Q: What does PBE0-D3(BJ)//ωB97X-D3(BJ) give for the gas-phase dissociation WCl2 → WCl + Cl (remark: not checked against measurements; a ground state's spin is unsure)?
A: The 0 K bond dissociation energy is 4.49 eV.

Task: estimate the r2SCAN-D4//ωB97X-D3(BJ) result for the gas-phase dissociation GeCl2(NMe2) → GeCl(NMe2) + Cl (remark: not checked against measurements).
Answer: 0 K bond dissociation energy 2.20 eV